Relaxed structures from a DFT study of these cases:
- an As vacancy with added 2 F near the interface of Al2O3 on Ga-terminated GaAs(001)
- an As vacancy near the interface of Al2O3 on Ga-terminated GaAs(001)

They can include metastable forms and reference structures, such as a clean host or a free molecule. Learned potentials proposed many of the starting structures, and made any amorphous part.

A periodic cell (Al56As47F2Ga56H2O95, charge -1), relaxed in r2SCAN:
258
Lattice="11.3358 0 0 0 11.3358 0 -0.0466 0.1965 31.2178" pbc="T T T"
O 1.723 4.096 0.238
Ga 8.646 8.703 0.155
Ga 2.567 8.829 0.227
Ga 8.149 2.745 0.266
Ga 5.776 5.506 0.327
Ga 0.112 11.258 0.31
Ga 5.251 0.475 0.478
Ga 2.842 2.906 0.976
As 9.793 4.299 1.383
As 1.241 7.164 1.473
As 7.038 7.272 1.484
As 4.08 10.064 1.703
As 9.866 10.065 1.738
As 1.308 1.342 1.909
As 6.936 1.463 1.875
As 4.341 4.446 1.956
Ga 8.426 5.74 2.921
Ga 11.185 2.964 2.999
Ga 2.66 5.842 3.046
Ga 5.575 8.603 3.007
Ga 11.26 8.534 3.056
Ga 8.409 0.041 3.205
Ga 5.662 2.963 3.337
Ga 2.745 11.347 3.296
As 9.806 7.126 4.449
As 9.802 1.563 4.512
As 1.282 4.35 4.455
As 4.12 7.231 4.469
As 6.95 9.955 4.537
As 4.154 1.507 4.616
As 7.092 4.435 4.572
As 1.278 9.927 4.586
Ga 11.203 0.092 5.927
Ga 11.212 5.741 5.918
Ga 5.541 5.799 5.906
Ga 8.39 8.531 5.923
Ga 5.558 0.062 5.996
Ga 2.679 2.938 5.95
Ga 8.423 2.95 5.988
Ga 2.73 8.574 5.99
As 4.128 4.362 7.322
As 9.79 9.993 7.329
As 1.268 1.5 7.367
As 6.984 1.505 7.356
As 9.821 4.351 7.398
As 1.285 7.155 7.358
As 6.947 7.172 7.372
As 4.109 10.009 7.408
Ga 5.521 2.905 8.745
Ga 2.656 0.076 8.829
Ga 8.392 0.077 8.775
Ga 11.189 2.898 8.818
Ga 8.36 5.748 8.804
Ga 2.71 5.754 8.768
Ga 5.542 8.597 8.809
Ga 11.205 8.591 8.785
As 4.11 1.501 10.181
As 9.775 1.466 10.242
As 1.292 4.333 10.162
As 6.943 4.282 10.179
As 4.089 7.192 10.196
As 9.771 7.195 10.201
As 6.982 10.016 10.188
As 1.213 10.011 10.274
Ga 5.509 5.715 11.54
Ga 5.564 0.098 11.591
Ga 2.658 2.898 11.586
Ga 11.219 5.76 11.57
Ga 8.313 2.844 11.664
Ga 2.664 8.592 11.67
Ga 8.398 8.645 11.665
Ga 11.085 11.38 11.788
As 9.826 4.298 12.944
As 4.033 4.368 12.942
As 6.936 7.129 12.904
As 4.157 10.036 13.005
As 1.293 1.503 13.057
As 6.869 1.468 13.124
As 1.215 7.162 13.066
As 9.562 10.078 13.284
Ga 8.425 5.761 14.265
Ga 5.42 8.402 14.33
Ga 5.367 2.962 14.386
Ga 2.672 5.717 14.448
Ga 2.832 0.177 14.461
Ga 11.192 2.933 14.461
Ga 11.175 8.664 14.489
Ga 7.791 11.368 15.03
F 6.797 9.284 15.222
As 6.949 4.406 15.566
As 9.793 1.447 15.828
As 9.791 7.067 15.841
As 1.518 9.972 15.767
As 1.294 4.298 15.944
As 3.993 7.159 15.873
As 4.102 1.622 16.012
Ga 8.268 2.961 16.927
Ga 0.175 0.193 17.005
Ga 6.112 0.417 17.008
Ga 5.642 5.808 17.032
Ga 0.161 5.987 17.329
Ga 8.32 7.945 17.521
Ga 2.379 2.724 17.579
Ga 2.691 8.593 17.627
F 7.957 9.689 17.793
O 6.993 1.897 17.933
O 6.709 7.114 17.942
O 0.973 7.663 17.899
H 5.04 4.761 18.065
O 1.283 1.245 18.194
O 8.753 3.775 18.488
O 11.236 10.367 18.467
O 5.052 11.126 18.477
O 4.363 8.332 18.605
O -0.023 5.087 18.939
Al 11.201 8.66 18.86
O 2.832 3.914 18.962
O 9.621 7.796 18.966
O 2.44 10.027 19.14
Al 7.604 2.484 19.526
Al 5.881 7.601 19.511
Al 1.189 11.285 19.535
Al 10.092 3.905 19.697
Al 4.143 9.734 19.688
Al 5.34 0.785 19.86
Al 4.438 4.068 20.008
O 6.453 3.812 20.114
Al 1.448 4.748 20.114
O 4.976 6.072 20.215
O 7.011 0.765 20.299
O 9.191 2.35 20.329
O 1.931 6.602 20.282
O 0.395 3.175 20.375
O 7.399 6.919 20.406
O 6.129 9.272 20.431
O 4.431 2.209 20.488
Al 8.952 7.657 20.626
O 0.119 8.646 20.637
Al 7.298 5.216 20.827
O 10.97 11.316 20.782
O 9.114 4.947 20.896
O 1.941 0.885 20.995
Al 3.521 6.724 21.006
O 4.41 11.037 21
O 3.873 8.472 21.121
O 8.812 9.362 21.093
Al 7.397 10.502 21.149
O 3.147 4.638 21.242
Al 9.795 1.148 21.351
Al 0.649 7.087 21.427
Al 3.548 1.133 21.649
Al 10.471 9.827 21.584
Al 0.966 2.196 21.68
O 0.387 5.305 21.685
O 9.968 7.156 22.08
O 8.629 0.246 22.216
Al 5.095 9.26 22.184
Al 10.069 5.273 22.417
O 6.815 5.232 22.543
O 10.819 1.848 22.637
O 2.153 2.818 22.841
O 6.525 10.332 22.806
O 3.581 6.579 22.883
Al 2.986 4.507 23.004
O 1.105 7.696 23.042
O 6.08 7.876 23.02
O 6.718 2.134 23.24
O 4.039 0.865 23.342
O 9.073 3.872 23.337
Al 5.418 6.192 23.301
O 10.789 9.712 23.331
Al 7.282 3.813 23.51
O 3.777 9.436 23.549
O 4.647 4.398 23.587
Al 7.695 0.36 23.726
Al 10.708 7.641 23.829
Al 2.706 7.947 23.782
Al 9.887 2.464 24.008
O 10.68 5.846 24.054
Al 7.17 8.881 24.068
Al 5.356 1.637 24.22
O 1.539 0.718 24.266
Al 3.116 10.929 24.38
Al 0.422 10.702 24.463
Al 1.57 2.618 24.6
O 2.063 4.492 24.569
O 8.271 10.211 24.567
O 8.805 7.829 24.681
O 8.787 1.411 24.835
O 11.188 3.101 24.984
O 1.811 9.712 24.981
O 5.306 6.301 25.06
O 6.44 0.521 25.179
O 6.824 4.22 25.154
Al 5.007 4.47 25.371
Al 10.897 4.818 25.419
O 4.675 2.659 25.462
O 2.38 7.216 25.475
Al 9.517 9.406 25.489
O 11.058 8.201 25.572
O 6.129 8.974 25.6
O 10.647 10.803 25.82
O 4.01 11.422 25.874
Al 2.274 5.495 26.024
Al 1.375 8.499 26.207
O 9.406 5.142 26.341
Al 5.862 7.353 26.319
Al 5.658 10.547 26.335
Al 7.805 1.172 26.399
O 2.047 2.327 26.367
Al 8.972 7.122 26.491
Al 3.718 1.743 26.567
O 3.785 4.878 26.647
Al 7.61 4.586 26.706
O 0.653 5.257 26.755
O 7.348 6.524 26.8
O 7.937 2.799 27.038
O 8.898 8.939 27.085
Al 10.552 11.107 27.548
O 6.684 0.176 27.592
O 4.632 7.254 27.579
O 2.097 9.046 27.744
O 9.083 0.698 27.796
Al 0.875 2.324 27.756
O 6.075 4.543 27.808
O 4.826 9.863 27.813
O 0.711 0.58 28.017
O 10.684 3.179 27.991
O 9.947 6.937 27.992
Al 10.406 5.196 28.102
O 4.359 1.694 28.187
Al 4.531 5.554 28.257
Al 9.024 2.67 28.431
Al 3.754 8.559 28.375
O 11.014 9.725 28.517
Al 4.842 11.334 28.745
O 8.646 4.528 28.768
Al 9.663 8.569 28.758
Al 1.432 10.376 28.912
O 1.873 2.863 29.104
O 3.055 5.401 29.119
Al 7.697 11.469 29.202
Al 6.967 4.877 29.299
O 3.034 11.312 29.276
Al 3.147 1.74 29.51
O 0.108 5.371 29.58
O 5.7 6.058 29.733
O 8.418 9.851 29.701
Al 1.723 4.598 29.783
O 8.284 1.857 29.873
O 3.513 8.503 30.055
O 6.008 11.463 30.07
H 10.754 0.952 30.388
O 9.776 7.737 30.466
O 1.178 10.164 30.699
O 6.886 4.223 30.926
O 3.934 1.985 31.043
Ga 10.85 6.269 31.14

A periodic cell (Al56As47F2Ga56H2O95, charge -1), relaxed in r2SCAN:
258
Lattice="11.3358 0 0 0 11.3358 0 -0.0466 0.1965 31.2178" pbc="T T T"
Ga 8.664 8.701 0.156
Ga 2.592 8.825 0.232
Ga 8.171 2.744 0.261
O 1.719 4.073 0.26
Ga 5.803 5.499 0.317
Ga 0.136 11.254 0.311
Ga 5.277 0.471 0.482
Ga 2.864 2.897 0.983
As 9.818 4.297 1.379
As 1.265 7.158 1.468
As 7.063 7.266 1.481
As 4.11 10.059 1.706
As 9.89 10.062 1.734
As 1.335 1.33 1.914
As 6.965 1.463 1.872
As 4.367 4.444 1.944
Ga 8.455 5.74 2.913
Ga 11.216 2.965 2.986
Ga 2.688 5.84 3.03
Ga 11.29 8.534 3.043
Ga 5.608 8.599 3.001
Ga 8.442 0.044 3.193
Ga 5.692 2.966 3.323
Ga 2.778 11.342 3.295
As 1.318 4.348 4.442
As 9.84 7.128 4.437
As 9.838 1.562 4.5
As 4.152 7.223 4.455
As 6.99 9.957 4.524
As 4.191 1.51 4.604
As 7.123 4.433 4.561
As 1.31 9.921 4.577
Ga 11.242 0.094 5.91
Ga 2.721 2.943 5.935
Ga 11.253 5.746 5.896
Ga 5.572 5.794 5.891
Ga 8.435 8.54 5.907
Ga 5.601 0.067 5.974
Ga 8.459 2.949 5.966
Ga 2.767 8.566 5.969
As 1.316 1.498 7.345
As 7.025 1.507 7.34
As 4.167 4.359 7.32
As 1.331 7.149 7.345
As 6.979 7.183 7.338
As 9.844 9.993 7.322
As 9.859 4.355 7.366
As 4.153 10.006 7.372
Ga 8.438 0.082 8.748
Ga 5.568 2.903 8.737
Ga 8.397 5.764 8.75
Ga 2.713 0.067 8.79
Ga 11.245 2.915 8.773
Ga 2.754 5.758 8.766
Ga 5.574 8.598 8.779
Ga 11.272 8.593 8.774
As 1.331 4.333 10.147
As 6.971 4.338 10.139
As 4.162 1.47 10.16
As 9.828 1.492 10.189
As 4.132 7.208 10.189
As 9.814 7.187 10.153
As 7.019 10.014 10.152
As 1.325 9.988 10.264
Ga 2.713 2.877 11.539
Ga 11.247 5.769 11.546
Ga 8.396 2.945 11.563
Ga 5.549 5.765 11.551
Ga 8.389 8.585 11.591
Ga 5.59 11.382 11.585
Ga 11.207 0.082 11.666
Ga 2.778 8.589 11.745
As 9.879 4.311 12.947
As 4.043 4.375 12.889
As 6.988 7.142 12.946
As 1.35 1.49 13.02
As 6.904 1.585 12.963
As 1.232 7.153 13.052
As 4.334 9.973 13.134
As 9.74 9.996 13.096
Ga 5.428 3.041 14.331
Ga 8.519 5.798 14.304
Ga 2.873 0.136 14.411
Ga 8.394 0.298 14.369
Ga 11.297 2.964 14.439
Ga 2.519 5.552 14.424
Ga 11.207 8.599 14.548
Ga 5.736 8.458 14.638
As 6.979 4.425 15.579
As 4.042 6.934 15.637
As 9.888 1.494 15.825
As 1.595 9.931 15.759
F 6.981 11.227 15.754
As 3.993 1.786 15.876
As 9.577 7.311 15.921
As 1.037 4.436 16.029
Ga 7.303 8.386 16.606
Ga 8.249 2.924 16.909
Ga 5.765 0.689 17.049
Ga 0.193 11.429 16.996
Ga 5.529 5.695 17.077
Ga 2.863 8.22 17.272
Ga 2.173 2.816 17.546
Ga 10.993 6.467 17.771
O 6.453 7.158 17.797
O 6.98 1.847 17.875
O 1.16 7.703 17.915
F 7.56 9.58 17.943
H 4.882 4.705 18.124
O 1.209 1.272 18.161
O 4.875 11.167 18.357
O 8.646 3.703 18.495
O 11.077 10.452 18.489
O 4.136 8.398 18.65
O 11.189 5.006 18.898
O 2.714 3.776 19.091
O 10.261 7.65 19.101
Al 0.381 8.869 19.055
O 1.971 9.987 19.401
Al 7.467 2.42 19.537
Al 6.018 7.737 19.47
Al 0.967 0.127 19.6
Al 9.928 3.884 19.736
Al 5.259 0.44 19.893
Al 3.54 9.463 19.91
Al 4.37 3.693 20.042
Al 1.255 4.718 20.046
O 6.295 3.767 20.087
O 7.586 6.966 20.146
O 6.931 0.637 20.28
O 5.256 6.298 20.331
O 1.967 6.451 20.343
O 9.027 2.337 20.393
O 0.248 3.124 20.369
O 4.413 1.947 20.495
Al 9.146 7.627 20.471
O 6.134 9.234 20.534
Al 7.05 5.36 20.727
O 10.891 11.36 20.828
O 8.997 4.953 20.891
O 0.307 8.733 20.867
O 1.85 0.962 21.018
Al 3.625 6.521 21.024
O 8.888 9.324 21.007
O 4.195 10.813 21.004
Al 7.439 10.414 21.17
O 3.499 4.61 21.297
O 3.733 8.322 21.258
Al 9.716 1.172 21.403
Al 0.666 7.054 21.486
Al 10.483 9.832 21.639
Al 3.462 0.998 21.668
Al 0.898 2.265 21.73
O 0.333 5.247 21.658
O 10.019 7.149 22.062
O 8.601 0.18 22.234
Al 5.086 9.19 22.183
Al 9.988 5.271 22.39
O 6.78 5.247 22.505
O 10.764 1.865 22.674
O 2.131 2.875 22.837
O 6.51 10.292 22.827
Al 3.089 4.489 23.046
O 3.599 6.457 22.951
O 1.123 7.605 23.124
O 6.063 7.843 23.063
O 6.706 2.115 23.227
O 4.03 0.824 23.341
O 9.033 3.872 23.335
Al 5.441 6.156 23.36
O 10.77 9.705 23.398
Al 7.238 3.817 23.469
O 3.769 9.39 23.588
Al 7.667 0.341 23.741
O 4.722 4.313 23.68
Al 10.711 7.612 23.843
Al 2.741 7.868 23.785
Al 9.853 2.495 24.048
O 10.648 5.818 24.04
Al 7.156 8.871 24.087
Al 5.341 1.643 24.214
O 1.541 0.731 24.253
Al 3.111 10.89 24.414
Al 0.421 10.722 24.494
Al 1.574 2.634 24.612
O 2.11 4.481 24.597
O 8.251 10.206 24.597
O 8.813 7.824 24.684
O 8.77 1.402 24.844
O 11.19 3.11 24.995
O 1.793 9.742 25.042
O 5.325 6.267 25.116
O 6.42 0.514 25.18
O 6.869 4.209 25.152
Al 10.919 4.83 25.419
O 4.706 2.622 25.518
Al 5.057 4.432 25.459
O 2.415 7.214 25.508
Al 9.529 9.406 25.476
O 11.059 8.164 25.6
O 6.13 8.957 25.625
O 10.64 10.809 25.84
O 4.003 11.397 25.897
Al 2.302 5.489 26.045
Al 1.382 8.485 26.221
Al 5.66 10.536 26.343
Al 7.797 1.169 26.403
O 2.05 2.31 26.377
O 9.438 5.139 26.356
Al 5.885 7.34 26.354
Al 9.008 7.13 26.496
Al 3.716 1.714 26.589
Al 7.652 4.586 26.697
O 3.792 4.853 26.697
O 0.674 5.26 26.761
O 7.385 6.522 26.817
O 7.955 2.794 27.048
O 8.922 8.94 27.088
O 4.645 7.242 27.605
Al 10.553 11.096 27.566
O 6.691 11.506 27.596
O 9.087 0.691 27.816
Al 0.887 2.31 27.769
O 6.094 4.541 27.789
O 2.105 9.025 27.769
O 4.838 9.853 27.829
O 0.719 0.567 28.032
O 10.703 3.17 28.001
O 9.965 6.932 28.009
Al 10.428 5.19 28.105
O 4.366 1.679 28.206
Al 4.544 5.546 28.281
Al 9.044 2.659 28.436
Al 3.766 8.55 28.39
O 11.025 9.719 28.538
O 8.672 4.519 28.776
Al 9.677 8.562 28.762
Al 4.855 11.322 28.759
Al 1.442 10.364 28.92
O 1.885 2.85 29.12
O 3.095 5.378 29.184
Al 7.714 11.463 29.201
Al 6.992 4.868 29.285
O 3.045 11.297 29.294
Al 3.157 1.725 29.526
O 0.133 5.365 29.586
O 5.736 6.053 29.727
O 8.43 9.844 29.706
Al 1.74 4.581 29.805
O 8.303 1.853 29.883
O 3.548 8.489 30.074
O 6.028 11.456 30.077
H 10.781 0.957 30.396
O 9.794 7.734 30.475
O 1.196 10.151 30.71
O 6.905 4.215 30.916
O 3.953 1.975 31.054
Ga 10.869 6.268 31.136

A periodic cell (Al56As47F2Ga56H2O95, charge +1), relaxed in r2SCAN:
258
Lattice="11.3358 0 0 0 11.3358 0 -0.0466 0.1965 31.2178" pbc="T T T"
Ga 8.161 2.743 0.248
Ga 8.66 8.703 0.161
Ga 2.58 8.82 0.235
O 1.737 4.105 0.268
Ga 5.79 5.5 0.303
Ga 0.128 11.254 0.306
Ga 5.273 0.472 0.49
Ga 2.863 2.908 0.984
As 9.807 4.296 1.377
As 1.254 7.158 1.472
As 7.051 7.269 1.473
As 4.099 10.062 1.704
As 9.887 10.066 1.739
As 1.327 1.34 1.907
As 6.964 1.469 1.873
As 4.367 4.453 1.948
Ga 8.447 5.748 2.894
Ga 11.211 2.974 2.973
Ga 2.685 5.848 3.02
Ga 11.287 8.54 3.038
Ga 5.599 8.607 2.987
Ga 8.441 0.053 3.188
Ga 5.696 2.976 3.315
Ga 2.774 11.354 3.282
As 1.314 4.358 4.437
As 9.834 7.133 4.431
As 9.836 1.575 4.498
As 4.148 7.235 4.453
As 6.98 9.967 4.518
As 4.19 1.52 4.597
As 7.125 4.445 4.556
As 1.309 9.934 4.572
Ga 11.246 0.11 5.888
Ga 2.72 2.955 5.912
Ga 5.575 5.81 5.868
Ga 11.251 5.759 5.88
Ga 8.427 8.547 5.88
Ga 5.603 0.084 5.961
Ga 8.464 2.969 5.954
Ga 2.766 8.585 5.957
As 1.316 1.516 7.336
As 7.025 1.535 7.338
As 4.169 4.377 7.299
As 1.325 7.169 7.339
As 6.987 7.186 7.333
As 9.832 10.009 7.293
As 9.864 4.37 7.37
As 4.157 10.024 7.372
Ga 8.451 0.106 8.714
Ga 5.569 2.943 8.715
Ga 2.757 5.77 8.729
Ga 8.408 5.778 8.744
Ga 5.584 8.606 8.747
Ga 11.243 8.613 8.732
Ga 2.723 0.102 8.766
Ga 11.25 2.928 8.761
As 1.344 4.353 10.134
As 7.034 10.032 10.121
As 4.164 1.524 10.15
As 9.832 1.502 10.189
As 6.991 4.348 10.157
As 4.148 7.21 10.166
As 9.816 7.209 10.166
As 1.282 10.031 10.211
Ga 5.628 0.099 11.502
Ga 2.725 2.931 11.539
Ga 5.565 5.774 11.539
Ga 11.267 5.78 11.52
Ga 8.395 2.919 11.572
Ga 2.704 8.595 11.598
Ga 8.418 8.655 11.572
Ga 11.215 0.118 11.67
As 9.88 4.333 12.918
As 4.103 4.385 12.922
As 4.198 10.078 12.945
As 1.361 1.547 13.03
As 6.919 1.535 13.005
As 1.284 7.155 13.023
As 7.006 7.218 12.97
As 9.755 10.024 13.128
Ga 5.212 8.292 14.199
Ga 5.454 2.991 14.347
Ga 8.481 5.764 14.269
Ga 2.867 0.18 14.412
Ga 11.278 2.996 14.422
Ga 2.709 5.702 14.424
Ga 8.377 0.257 14.469
Ga 11.31 8.655 14.47
As 6.997 4.403 15.55
As 9.912 7.066 15.791
As 1.599 9.985 15.756
As 9.906 1.526 15.851
As 4.091 1.693 15.94
As 3.983 7.162 15.899
F 7.022 11.055 15.912
As 1.36 4.296 15.961
Ga 8.302 2.973 16.928
Ga 0.226 0.142 17.004
Ga 5.62 5.747 17.007
Ga 5.846 0.661 17.215
Ga 0.256 5.993 17.351
Ga 8.453 7.695 17.545
Ga 2.36 2.697 17.641
O 6.747 7.044 17.742
Ga 2.709 8.684 17.674
O 7.107 1.841 17.898
O 1.026 7.679 17.908
H 4.935 4.809 18.021
O 1.276 1.204 18.2
F 7.522 9.254 18.257
O 11.214 10.313 18.426
O 8.767 3.765 18.481
O 4.497 8.537 18.545
O 4.91 11.336 18.654
O -0.011 5.102 18.927
Al 11.211 8.618 18.9
O 2.855 3.831 19.004
O 9.658 7.686 18.991
Al 6.227 8.209 19.125
O 2.399 9.992 19.18
Al 7.572 2.498 19.566
Al 1.112 11.26 19.59
Al 10.011 4.04 19.757
Al 4.085 9.764 19.818
O 6.368 3.746 20.044
Al 5.276 0.792 20.168
Al 4.288 3.946 20.214
Al 1.382 4.756 20.195
O 7.195 7.064 20.235
O 6.994 0.816 20.345
O 1.974 6.598 20.323
O 0.319 3.202 20.394
O 6.08 9.502 20.424
O 9.114 2.488 20.465
O 4.91 5.698 20.498
Al 6.766 5.382 20.709
Al 8.882 7.426 20.659
O 0.125 8.651 20.657
O 10.861 11.284 20.723
O 4.364 2.198 20.782
O 9.009 5.277 20.797
O 1.844 0.875 21.009
O 8.749 9.255 21.046
Al 3.564 6.722 21.059
O 3.926 8.445 21.117
Al 7.424 10.502 21.193
O 4.265 11.025 21.174
Al 9.755 1.17 21.343
O 2.88 4.487 21.326
Al 0.669 7.113 21.455
O 0.252 5.367 21.621
Al 10.368 9.785 21.59
Al 0.912 2.223 21.689
Al 3.37 1.149 21.868
O 8.644 0.186 22.212
O 9.911 7.224 22.169
Al 5.073 9.282 22.259
Al 9.958 5.347 22.414
O 6.753 5.263 22.502
O 10.793 1.823 22.637
O 6.52 10.34 22.833
O 2.17 2.657 22.892
O 3.567 6.567 22.907
O 6.069 7.88 23.032
Al 2.953 4.419 23.071
O 1.097 7.673 23.076
O 6.697 2.115 23.228
O 9.037 3.877 23.241
Al 5.384 6.194 23.329
O 10.773 9.689 23.327
Al 7.24 3.819 23.436
O 4.02 0.809 23.48
O 4.62 4.362 23.604
O 3.758 9.394 23.6
Al 7.691 0.328 23.742
Al 2.682 7.915 23.846
Al 10.685 7.63 23.855
Al 9.845 2.48 23.983
O 10.654 5.825 24.055
Al 7.177 8.843 24.108
O 1.517 0.65 24.333
Al 5.371 1.616 24.26
Al 0.4 10.636 24.49
Al 3.106 10.871 24.488
O 2.01 4.421 24.586
O 8.272 10.187 24.582
Al 1.526 2.525 24.655
O 8.772 7.804 24.723
O 8.772 1.403 24.814
O 11.151 3.073 24.977
O 1.795 9.646 25.025
O 6.835 4.21 25.108
O 5.298 6.277 25.08
O 6.444 0.493 25.202
Al 5.02 4.439 25.393
Al 10.889 4.797 25.419
O 4.702 2.633 25.51
O 2.35 7.16 25.511
Al 9.492 9.378 25.535
O 11.033 8.172 25.599
O 6.126 8.948 25.625
O 10.628 10.768 25.843
Al 2.254 5.438 26.044
O 4.005 11.377 25.97
O 9.398 5.12 26.341
Al 5.857 7.327 26.344
Al 1.351 8.442 26.262
Al 7.809 1.152 26.404
O 2.045 2.295 26.403
Al 5.668 10.517 26.38
Al 8.962 7.088 26.518
Al 3.728 1.725 26.61
O 3.772 4.836 26.646
Al 7.609 4.56 26.675
O 0.635 5.222 26.767
O 7.34 6.49 26.819
O 7.942 2.783 27.027
O 8.875 8.906 27.122
O 4.615 7.219 27.585
Al 10.553 11.086 27.568
O 6.692 11.496 27.612
O 9.087 0.685 27.801
Al 0.877 2.293 27.798
O 6.069 4.51 27.782
O 2.105 9.009 27.778
O 4.858 9.821 27.867
O 0.715 0.549 28.041
O 10.689 3.153 28.004
O 9.949 6.907 28.01
Al 10.408 5.164 28.112
O 4.367 1.679 28.229
Al 4.522 5.519 28.251
Al 9.025 2.65 28.426
Al 3.766 8.525 28.408
O 11.02 9.693 28.522
O 8.654 4.499 28.776
Al 9.666 8.542 28.773
Al 4.846 11.309 28.773
Al 1.438 10.35 28.924
O 1.869 2.831 29.149
O 3.054 5.363 29.122
Al 7.702 11.455 29.215
Al 6.97 4.851 29.274
O 3.042 11.284 29.304
Al 3.152 1.714 29.542
O 0.112 5.347 29.593
O 5.703 6.032 29.711
O 8.432 9.845 29.72
Al 1.725 4.575 29.804
O 8.291 1.843 29.876
O 3.535 8.46 30.09
O 6.02 11.45 30.091
H 10.766 0.955 30.395
O 9.786 7.726 30.482
O 1.182 10.144 30.712
O 6.895 4.216 30.915
O 3.946 1.973 31.07
Ga 10.859 6.26 31.137
